Calculated properties

Q: What does HSE give for a complex of N incorporated on the O sublattice and an O vacancy defect in sapphire (aluminum(III) oxide) (charge 0, spin 1/2, about C1 symmetry, nucleus: Al with 5 O at 1.85 to 1.94 Å, with the most spin) (remark: the isotropic part lacks core polarization)?
A: The smallest-magnitude principal component of A(²⁷Al) is 194 MHz, the intermediate-magnitude principal component of A(²⁷Al) is 195 MHz and the largest-magnitude principal value of the ²⁷Al hyperfine tensor is 243 MHz.

Q: What does HSE give for a N antisite on the Al site in w-aluminium nitride (charge -3, spin 1/2, about C1 symmetry, nucleus: Al with 5 N at 1.83 to 2.17 Å, 1.97 Å from the atom with the most spin) (remark: the isotropic part lacks core polarization)?
A: The smallest-magnitude principal component of A(²⁷Al) is -12.5 MHz, the intermediate-magnitude principal component of A(²⁷Al) is -13.9 MHz and the largest-magnitude principal value of the ²⁷Al hyperfine tensor is -14.1 MHz.